Simulation summary

Hg₂ZnS₂Se(112̄0) surface (space group P3m1, #156), film 8.3 angstroms in thickness by PBEsol+D3(BJ) -> electron affinity 4.7 eV
Cd2PI (space group R3m), (11-20) surface, 8.7 Å film by PBE -> electron affinity 3.9 eV
hexagonal gallium(II) telluride, sheet, layer count 2 by LDA -> electron affinity 4.3 eV
Sc₂BiO₄Br(101) surface (space group P4/mmm, #123), film 7.2 angstroms in thickness by HSEsol -> electron affinity 2.2 eV
Sr2Cl2BrI (space group R3m), (11-20) surface, 4.8 Å film by HSE06@PBE -> electron affinity 2.0 eV
ordered Sn₀.₅Ge₀.₅O₂(100) surface (space group Pmn2₁, #31), film 6.2 angstroms in thickness by PBEsol+D3(BJ) -> electron affinity 6.3 eV
Ge₅Si₂C(112̄0) surface (space group P3m1, #156), film 3.8 angstroms in thickness by PBE -> electron affinity 4.1 eV
ordered Cd₀.₅Zn₀.₅O(112̄0) surface (space group P3m1, #156), film 5.1 angstroms in thickness by PBEsol -> electron affinity 4.7 eV
ordered Sc₀.₅In₀.₅N(110) surface (space group P4/mmm, #123), film 4.5 angstroms in thickness by r2SCAN+rVV10 -> electron affinity 3.6 eV
α-quartz silicon dioxide(0001) surface (space group P3₂21, #154), film 7.3 angstroms in thickness by HSE06@PBE -> electron affinity 4.3 eV; vs observed: SiO2 (amorphous): electron affinity = 0.9 eV (298 K)
anatase-type zirconium oxide(110) surface, film 5.7 angstroms in thickness by HSE06@PBE -> electron affinity 2.1 eV; vs observed: ZrO2 (phase not stated): electron affinity = 2.4 eV
1T-HfSe2 (space group P-3m1), sheet, 1 layer by r2SCAN -> electron affinity 5.0 eV
aluminum arsenide, (10-10) film, around 14 Å in thickness by LAK -> electron affinity 3.6 eV
CdI2-type tin(IV) selenide, sheet, layer count 4 by r2SCAN+rVV10 -> electron affinity 5.4 eV; vs observed: SnSe2 (P-3m1): electron affinity = 5.18 eV (n-type)
hafnium germanate(100) surface (space group Cmmm, #65), film 6.6 angstroms in thickness by BLYP -> electron affinity 6.3 eV
ordered In₀.₂Ga₀.₈As(112̄0) surface (space group R3m, #160), film 6.2 angstroms in thickness by PBE -> electron affinity 4.6 eV
magnesium sulphide, (001) film, ≈10 Å thick, Mg → Sr substitution at the outermost Mg sites by PBEsol (remark: doubtful) -> electron affinity 2.7 eV
Rb₅H₄Cl(001) surface (space group I4/mmm, #139), film 12.4 angstroms in thickness by r2SCAN -> electron affinity 0.5 eV
cuprite dicopper oxide(111) surface, film 7.3 angstroms in thickness by PBEsol -> electron affinity 4.3 eV; vs observed: Cu2O (Pn-3m): electron affinity = 3.1 eV (approximate value)
tetragonal TlInSe2 (space group I4/mcm), (101) surface, 7.8 Å film by PBEsol -> electron affinity 3.6 eV
Sn3Te4Se2, sheet by PBE -> electron affinity 5.3 eV
rock-salt barium selenide(110) surface (space group Fm3̄m, #225), film 13.9 angstroms in thickness by PBEsol -> electron affinity 2.3 eV; vs observed: BaSe (cubic, Fm-3m): electron affinity = 0.95 eV (298 K)
silicon diselenide(110) surface (space group I4̄2d, #122), film 10.0 angstroms in thickness by AM05 -> electron affinity 4.2 eV
AsP, neutral As on the P site (site 3 of 3) in a sheet, 36-atom simulation cell by r2SCAN+rVV10 -> electron affinity 4.0 eV
Ge2BiSbTe5 (space group Cm), (010) surface, 6.2 Å film by PBE -> electron affinity 3.7 eV
K₂MgH₂F₂(001) surface (space group I4/mmm, #139), film 6.6 angstroms in thickness by HSE06@PBE -> electron affinity 0.7 eV
ordered In₀.₅Al₀.₂₅Ga₀.₂₅P(010) surface (space group Cm, #8), film 10.1 angstroms in thickness by PBEsol -> electron affinity 4.3 eV
ordered In₀.₅Ga₀.₅Se₀.₅Te₀.₅ (space group P3m1, #156), sheet, layer count 4 by HSE06@PBE (remark: doubtful) -> electron affinity 4.2 eV
SrAl2Si2 (space group P-3m1), (11-20) surface, 10.4 Å film by r2SCAN -> electron affinity 3.4 eV
ordered W₀.₅Mo₀.₅S₂ (space group C2/m, #12), sheet, layer count 4 by HSE06@PBE -> electron affinity 3.9 eV
BiSbSe3 (space group R3m), sheet, 1 layer by PBE+D3 (remark: doubtful) -> electron affinity 4.9 eV
magnesia(110) surface, film 11.9 angstroms in thickness by HSE06@PBE -> electron affinity 2.3 eV; vs observed: MgO (Fm-3m): electron affinity = 1 eV